Simulation summary

Task: estimate the ωB97X-D3(BJ) result for the reactant complex of the gas-phase ligand exchange TaH3I2 + BH3 → TaH4I + BH2I (singlet).
Answer: B-I distance (bond that the reaction forms) 4.09 Å and B-I Mayer bond order (bond that the reaction forms) 0.00